Relaxed structures from a DFT study of MoOF4 adsorbed on Mo(110) precovered with 7.1 CH3 per nm²

They can include metastable forms and reference structures, such as a clean host or a free molecule. Learned potentials proposed many of the starting structures, and made any amorphous part.

A slab (C8F4H24Mo65O), relaxed in rev-vdW-DF2 with the first 32 atoms held:
102
Lattice="10.9074 0 0 -3.6358 10.2836 0 0 0 25" pbc="T T F"
Mo 0 0 6
Mo 2.727 0 6
Mo 5.454 0 6
Mo 8.181 0 6
Mo -0.909 2.571 6
Mo 1.818 2.571 6
Mo 4.545 2.571 6
Mo 7.272 2.571 6
Mo -1.818 5.142 6
Mo 0.909 5.142 6
Mo 3.636 5.142 6
Mo 6.363 5.142 6
Mo -2.727 7.713 6
Mo 0 7.713 6
Mo 2.727 7.713 6
Mo 5.454 7.713 6
Mo 0.909 1.285 8.226
Mo 3.636 1.285 8.226
Mo 6.363 1.285 8.226
Mo 9.089 1.285 8.226
Mo 0 3.856 8.226
Mo 2.727 3.856 8.226
Mo 5.454 3.856 8.226
Mo 8.181 3.856 8.226
Mo -0.909 6.427 8.226
Mo 1.818 6.427 8.226
Mo 4.545 6.427 8.226
Mo 7.272 6.427 8.226
Mo -1.818 8.998 8.226
Mo 0.909 8.998 8.226
Mo 3.636 8.998 8.226
Mo 6.363 8.998 8.226
Mo 0.007 0.001 10.445
Mo 9.992 2.583 10.45
Mo 0.92 5.167 10.431
Mo -0.013 7.712 10.425
Mo 2.755 7.722 10.438
Mo 5.457 7.697 10.449
Mo 8.174 7.713 10.439
Mo 1.82 10.282 10.427
Mo 2.732 0.024 10.455
Mo 8.194 0.028 10.478
Mo 4.564 2.546 10.507
Mo 1.82 2.592 10.481
Mo 7.265 2.569 10.496
Mo 3.637 5.142 10.479
Mo 6.301 5.101 10.475
Mo 9.094 5.111 10.475
Mo 7.268 6.376 12.508
Mo 0.894 8.998 12.541
Mo 3.595 8.989 12.549
Mo 9.122 1.195 12.625
Mo 0.955 1.339 12.592
Mo 2.722 3.896 12.559
Mo 1.811 6.441 12.573
Mo 3.557 1.239 12.715
Mo 5.376 3.812 12.744
Mo -0.074 3.904 12.681
Mo 8.25 3.871 12.658
Mo -0.881 6.507 12.658
Mo -1.838 9.009 12.676
Mo 6.375 9.065 12.739
Mo 6.231 1.294 12.762
Mo 4.553 6.502 12.9
O 6.244 7.42 13.992
C 1.538 4.828 14.304
C 4.802 0.058 14.397
F 7.648 5.352 14.508
C 9.658 0.037 14.645
C 2.164 1.63 14.596
C 9.61 3.489 14.622
H 1.544 5.898 14.649
Mo 8.237 7.37 14.579
C 3.589 7.826 14.598
H 3.498 8.956 14.625
H 0.952 9.242 14.615
H 1.103 1.99 14.666
C 6.264 2.609 14.688
C 4.654 5.111 14.7
H 5.828 0.195 14.794
H 8.994 0.919 14.831
H 8.601 3.077 14.811
H 4.502 4.01 14.786
H 0.592 4.476 14.754
H 7.035 1.825 14.879
H 2.318 4.331 14.905
F -0.813 6.588 14.891
F -1.721 9.111 14.852
H 4.15 0.579 15.113
H 2.715 2.452 15.078
H -0.644 2.718 15.055
H 6.735 3.532 15.051
H 2.653 7.479 15.059
H 10.613 0.24 15.152
H 2.223 0.752 15.247
H -1.252 4.397 15.238
H 3.773 5.497 15.22
H 5.512 9.521 15.201
H 5.546 5.37 15.285
H 4.409 7.649 15.309
H 5.424 2.388 15.364
F 7.769 7.356 16.471

A slab (C8F4H24Mo65O), relaxed in rev-vdW-DF2 with the first 32 atoms held:
102
Lattice="10.9074 0 0 -3.6358 10.2836 0 0 0 25" pbc="T T F"
Mo 0 0 6
Mo 2.727 0 6
Mo 5.454 0 6
Mo 8.181 0 6
Mo -0.909 2.571 6
Mo 1.818 2.571 6
Mo 4.545 2.571 6
Mo 7.272 2.571 6
Mo -1.818 5.142 6
Mo 0.909 5.142 6
Mo 3.636 5.142 6
Mo 6.363 5.142 6
Mo -2.727 7.713 6
Mo 0 7.713 6
Mo 2.727 7.713 6
Mo 5.454 7.713 6
Mo 0.909 1.285 8.226
Mo 3.636 1.285 8.226
Mo 6.363 1.285 8.226
Mo 9.089 1.285 8.226
Mo 0 3.856 8.226
Mo 2.727 3.856 8.226
Mo 5.454 3.856 8.226
Mo 8.181 3.856 8.226
Mo -0.909 6.427 8.226
Mo 1.818 6.427 8.226
Mo 4.545 6.427 8.226
Mo 7.272 6.427 8.226
Mo -1.818 8.998 8.226
Mo 0.909 8.998 8.226
Mo 3.636 8.998 8.226
Mo 6.363 8.998 8.226
Mo 5.442 0.006 10.442
Mo 8.204 0.014 10.445
Mo 0.92 5.162 10.434
Mo -0.014 7.717 10.437
Mo 2.748 7.723 10.435
Mo 8.175 7.711 10.439
Mo -3.631 10.275 10.444
Mo 2.725 0.027 10.488
Mo -0.906 2.573 10.459
Mo 1.826 2.585 10.504
Mo 4.54 2.557 10.49
Mo 7.261 2.569 10.481
Mo -1.807 5.11 10.47
Mo 3.638 5.137 10.487
Mo 6.303 5.101 10.454
Mo 5.443 7.695 10.455
Mo 7.255 6.36 12.472
Mo 9.132 1.218 12.612
Mo 6.397 1.306 12.584
Mo 2.729 3.902 12.593
Mo 1.794 6.45 12.554
Mo 0.9 9.006 12.595
Mo 3.564 9.019 12.57
Mo 0.972 1.31 12.661
Mo 5.387 3.812 12.75
Mo -0.049 3.904 12.679
Mo 8.268 3.894 12.682
Mo -0.89 6.504 12.671
Mo -1.86 8.98 12.687
Mo 6.336 9.026 12.69
Mo 3.561 1.168 12.78
Mo 4.52 6.542 12.92
O 6.217 7.361 13.98
C 1.522 4.891 14.317
F 7.636 5.24 14.461
C 9.758 0.2 14.578
C 6.077 2.494 14.583
C 9.605 3.44 14.617
H 1.554 5.983 14.609
Mo 8.202 7.286 14.569
C 3.645 7.929 14.643
H 3.428 9.052 14.616
C 0.728 10.043 14.613
H 6.691 1.543 14.66
C 2.058 1.673 14.659
C 4.693 4.886 14.666
H 0.897 8.917 14.669
H 8.628 2.949 14.81
H 0.578 4.588 14.8
H 3.068 2.059 14.919
H 2.308 4.415 14.928
H 4.073 5.798 14.851
F -0.835 6.566 14.915
F -1.935 9.091 14.879
H 8.883 0.746 14.988
H 1.394 2.496 14.955
H -0.589 2.704 15.008
H 5.964 9.457 14.963
H 5.252 0.187 15.089
H 10.667 0.561 15.08
H 6.707 3.226 15.109
H 2.75 7.53 15.143
H 5.198 2.31 15.216
H 4.112 4.126 15.207
H 5.622 5.056 15.225
H 1.872 0.818 15.319
H -1.296 4.336 15.253
H 4.488 7.872 15.348
H -0.119 10.144 15.294
F 7.737 7.161 16.459

A slab (C8F4H24Mo65O), relaxed in rev-vdW-DF2 with the first 32 atoms held:
102
Lattice="10.9074 0 0 -3.6358 10.2836 0 0 0 25" pbc="T T F"
Mo 0 0 6
Mo 2.727 0 6
Mo 5.454 0 6
Mo 8.181 0 6
Mo -0.909 2.571 6
Mo 1.818 2.571 6
Mo 4.545 2.571 6
Mo 7.272 2.571 6
Mo -1.818 5.142 6
Mo 0.909 5.142 6
Mo 3.636 5.142 6
Mo 6.363 5.142 6
Mo -2.727 7.713 6
Mo 0 7.713 6
Mo 2.727 7.713 6
Mo 5.454 7.713 6
Mo 0.909 1.285 8.226
Mo 3.636 1.285 8.226
Mo 6.363 1.285 8.226
Mo 9.089 1.285 8.226
Mo 0 3.856 8.226
Mo 2.727 3.856 8.226
Mo 5.454 3.856 8.226
Mo 8.181 3.856 8.226
Mo -0.909 6.427 8.226
Mo 1.818 6.427 8.226
Mo 4.545 6.427 8.226
Mo 7.272 6.427 8.226
Mo -1.818 8.998 8.226
Mo 0.909 8.998 8.226
Mo 3.636 8.998 8.226
Mo 6.363 8.998 8.226
Mo 0.01 0 10.437
Mo 0.927 5.155 10.445
Mo -0.014 7.713 10.437
Mo 2.754 7.725 10.426
Mo 8.17 7.713 10.441
Mo 1.814 10.28 10.427
Mo 2.733 0.021 10.465
Mo 8.212 0.018 10.451
Mo -0.91 2.588 10.454
Mo 1.831 2.598 10.502
Mo 4.521 2.574 10.512
Mo 7.261 2.568 10.478
Mo 3.64 5.137 10.494
Mo 6.303 5.105 10.459
Mo 9.093 5.116 10.479
Mo 5.446 7.691 10.459
Mo 1.796 6.429 12.54
Mo 7.246 6.368 12.497
Mo 9.117 1.212 12.621
Mo 0.92 1.318 12.571
Mo 6.384 1.313 12.586
Mo 0.897 9.021 12.595
Mo 3.548 9.027 12.558
Mo 3.602 1.184 12.702
Mo 2.646 3.848 12.737
Mo 5.394 3.812 12.733
Mo -0.078 3.909 12.691
Mo 8.251 3.896 12.688
Mo -0.905 6.53 12.668
Mo -1.861 9.008 12.674
Mo 6.345 9.051 12.712
Mo 4.496 6.543 12.898
O 6.182 7.383 13.973
C 2.281 1.973 14.447
C 1.503 5.035 14.4
F 7.641 5.317 14.483
H 1.317 6.154 14.51
C 9.625 0.059 14.619
C 6.069 2.479 14.585
C 9.602 3.481 14.637
C 4.676 4.86 14.64
Mo 8.161 7.382 14.572
C 3.604 7.887 14.622
H 3.373 9.007 14.6
C 0.705 9.949 14.629
H 1.271 1.541 14.7
H 6.659 1.515 14.675
H 1.064 8.876 14.69
H 8.916 0.897 14.833
H 0.559 4.66 14.832
H 4.117 5.81 14.828
H 2.239 2.986 14.877
H 8.634 2.982 14.851
F -0.877 6.666 14.926
F -2.022 9.236 14.858
H -0.568 2.755 15.013
H 5.126 0.243 15.127
H 10.571 0.28 15.135
H 2.956 1.422 15.116
H 6.707 3.199 15.117
H 2.714 7.475 15.117
H 5.171 2.325 15.199
H 4.071 4.135 15.201
H 2.253 4.841 15.182
H 5.622 4.993 15.181
H 5.517 9.505 15.152
H -1.298 4.383 15.265
H 4.443 7.835 15.332
H -0.188 9.922 15.258
F 7.684 7.32 16.459

A slab (C8F4H24Mo65O, net moment 0.6 μB), relaxed in rev-vdW-DF2 with the first 32 atoms held:
102
Lattice="10.9074 0 0 -3.6358 10.2836 0 0 0 25" pbc="T T F"
Mo 0 0 6
Mo 2.727 0 6
Mo 5.454 0 6
Mo 8.181 0 6
Mo -0.909 2.571 6
Mo 1.818 2.571 6
Mo 4.545 2.571 6
Mo 7.272 2.571 6
Mo -1.818 5.142 6
Mo 0.909 5.142 6
Mo 3.636 5.142 6
Mo 6.363 5.142 6
Mo -2.727 7.713 6
Mo 0 7.713 6
Mo 2.727 7.713 6
Mo 5.454 7.713 6
Mo 0.909 1.285 8.226
Mo 3.636 1.285 8.226
Mo 6.363 1.285 8.226
Mo 9.089 1.285 8.226
Mo 0 3.856 8.226
Mo 2.727 3.856 8.226
Mo 5.454 3.856 8.226
Mo 8.181 3.856 8.226
Mo -0.909 6.427 8.226
Mo 1.818 6.427 8.226
Mo 4.545 6.427 8.226
Mo 7.272 6.427 8.226
Mo -1.818 8.998 8.226
Mo 0.909 8.998 8.226
Mo 3.636 8.998 8.226
Mo 6.363 8.998 8.226
Mo 2.715 0.017 10.444
Mo 8.188 0.003 10.447
Mo -0.902 2.575 10.45
Mo -2.692 7.713 10.449
Mo 5.439 0.015 10.483
Mo 1.833 2.54 10.458
Mo 4.553 2.574 10.473
Mo 7.257 2.563 10.458
Mo -1.814 5.128 10.455
Mo 0.899 5.147 10.483
Mo 3.623 5.142 10.489
Mo 6.372 5.144 10.451
Mo 0.013 7.702 10.491
Mo 2.706 7.735 10.45
Mo 5.445 7.718 10.461
Mo 7.261 10.274 10.45
Mo 9.061 1.238 12.613
Mo 0.934 1.301 12.615
Mo 6.363 1.336 12.587
Mo -0.008 3.827 12.587
Mo 2.714 3.935 12.626
Mo 8.234 3.851 12.62
Mo 7.204 6.397 12.585
Mo 4.541 6.451 12.573
Mo -1.867 8.926 12.61
Mo 6.355 8.987 12.595
Mo 0.9 9.062 12.559
Mo 5.506 3.849 12.704
Mo -0.96 6.436 12.749
Mo 3.615 8.987 12.693
Mo 3.567 1.313 12.786
Mo 1.846 6.402 12.796
C 5.757 5.758 14.345
C -1.202 4.462 14.4
C 1.958 8.303 14.399
C 5.336 9.911 14.395
C 5.334 2.029 14.452
C 2.151 1.324 14.648
C -1.502 7.702 14.624
H 9.085 0.716 14.702
H 1.016 1.228 14.707
H 8.709 4.048 14.748
H 2.839 4.094 14.727
C 2.344 5.111 14.662
H 6.735 6.208 14.683
H -1.891 8.765 14.709
H 6.202 1.432 14.845
H 4.432 1.494 14.837
H 4.972 6.422 14.789
H 1.678 7.304 14.816
H 1.147 8.989 14.77
H -0.452 3.781 14.875
H 5.695 4.796 14.891
H -1.117 5.426 14.936
H 6.156 9.391 14.946
H 4.413 9.588 14.916
H 5.352 2.964 15.044
H 2.854 8.57 14.991
H 2.494 0.446 15.221
H 1.41 5.003 15.236
H -2.268 7.161 15.199
H -0.577 7.714 15.224
H 2.344 2.222 15.255
H 3.04 5.712 15.266
F 6.737 7.921 16.622
F 4.244 7.325 16.767
F 7.365 5.466 17.028
F 4.861 4.851 17.209
Mo 5.813 6.478 17.476
O 5.849 6.77 19.116

A slab (C8H24Mo64), relaxed in rev-vdW-DF2 with the first 32 atoms held:
96
Lattice="10.9074 0 0 -3.6358 10.2836 0 0 0 25" pbc="T T F"
Mo 0 0 6
Mo 2.727 0 6
Mo 5.454 0 6
Mo 8.181 0 6
Mo -0.909 2.571 6
Mo 1.818 2.571 6
Mo 4.545 2.571 6
Mo 7.272 2.571 6
Mo -1.818 5.142 6
Mo 0.909 5.142 6
Mo 3.636 5.142 6
Mo 6.363 5.142 6
Mo -2.727 7.713 6
Mo 0 7.713 6
Mo 2.727 7.713 6
Mo 5.454 7.713 6
Mo 0.909 1.285 8.226
Mo 3.636 1.285 8.226
Mo 6.363 1.285 8.226
Mo 9.089 1.285 8.226
Mo 0 3.856 8.226
Mo 2.727 3.856 8.226
Mo 5.454 3.856 8.226
Mo 8.181 3.856 8.226
Mo -0.909 6.427 8.226
Mo 1.818 6.427 8.226
Mo 4.545 6.427 8.226
Mo 7.272 6.427 8.226
Mo -1.818 8.998 8.226
Mo 0.909 8.998 8.226
Mo 3.636 8.998 8.226
Mo 6.363 8.998 8.226
Mo 10.899 0.013 10.445
Mo 7.25 2.571 10.443
Mo -1.812 5.124 10.45
Mo 0.003 7.696 10.404
Mo 5.441 7.725 10.428
Mo 1.814 10.273 10.435
Mo 2.722 0.017 10.493
Mo 8.174 0.024 10.466
Mo 4.581 2.546 10.491
Mo -0.898 2.567 10.481
Mo 1.825 2.569 10.49
Mo 0.907 5.14 10.481
Mo 3.658 5.132 10.484
Mo 6.334 5.15 10.487
Mo 2.744 7.712 10.463
Mo 8.175 7.715 10.454
Mo 2.79 3.852 12.539
Mo 9.102 1.294 12.596
Mo 8.236 3.911 12.569
Mo -0.973 6.438 12.613
Mo 1.77 6.407 12.594
Mo 7.22 6.513 12.562
Mo -1.779 8.936 12.568
Mo 0.892 8.957 12.596
Mo 3.649 8.973 12.564
Mo 6.449 9.048 12.594
Mo 3.608 1.222 12.73
Mo 0.939 1.301 12.736
Mo 6.339 1.317 12.724
Mo -0.006 3.905 12.712
Mo 5.485 3.864 12.785
Mo 4.592 6.481 12.785
C 4.91 0.066 14.403
C 10.109 0.327 14.401
C 1.741 4.743 14.353
C -1.364 4.826 14.389
H 8.45 4.634 14.58
C 4.075 7.985 14.614
H 1.114 9.239 14.632
H 5.976 0.202 14.693
C 2.21 1.467 14.688
H 7.185 1.803 14.716
C 6.462 2.664 14.663
C 4.991 5.291 14.688
H 1.724 5.812 14.714
H -1.262 5.934 14.656
H 3.898 9.099 14.679
H 6.396 9.514 14.68
H 4.909 4.188 14.838
H 2.635 4.282 14.825
H 9.195 0.798 14.85
H 3.122 2.052 14.926
H 0.892 4.263 14.871
H 0.044 0.678 15.009
H 1.41 2.148 15.033
H 7.065 3.477 15.091
H 4.343 0.556 15.207
H -0.879 4.324 15.244
H 4.105 5.643 15.234
H 5.886 5.612 15.248
H 3.242 7.535 15.176
H 5.004 7.857 15.187
H 2.204 0.559 15.312
H 5.657 2.448 15.386
